Calculated properties

Formula	System	Theory	Remark	Bader charge of Kr [e]	Largest displacement of an atom of the glass [Å]	Strain energy of the glass [eV]
OSG (SiCOH) with two methyl groups per three Si atoms (modeled as Si₂₇C₁₈O₄₅H₅₄)	one Kr atom, static structure, most stable location in one simulation box, center-to-nearest-atom distance in undisturbed glass: 2.64 Å, shortest contact: Kr···H 2.87 Å	r2SCAN+rVV10	the glass is a bond-switching model	0.01	0.35	0.04
a-Si₃N₄	one Kr atom, transition-state structure in the ring of 6 Si and 6 N forming one cell's limiting constriction, whose centre lies 1.71 Å from the nearest atom of the undistorted network, shortest contact 2.45 Å from guest Kr to host N	r2SCAN+rVV10	a learned potential made the glass; bonds of the glass change	-0.09	0.77	3.79
amorphous C₉₆H₅₄ (a-C:H, [H] = 36 at.%)	one Kr atom, static structure, most stable location in one simulation box, center-to-nearest-atom distance in undisturbed glass: 2.89 Å, shortest contact: Kr···H 2.90 Å	r2SCAN+rVV10	the glass is a bond-switching model	0.00	0.01	0.00